First-principles data

| formula | case | functional | remark | solute energy relative to that at its most favourable site in bulk Ru (negative values indicate a segregation tendency) [eV] |
|---|---|---|---|---|
| interstitial C at the (8 9̄ 1 5)/(4 3̄ 1̄ 1̄5) asymmetric grain boundary (86°) of hcp Ru | site ranked 71 of 84 from the most stable by a learned potential, 0.97 solute atoms per nm² | RPBE | not checked against measurements | -0.24 |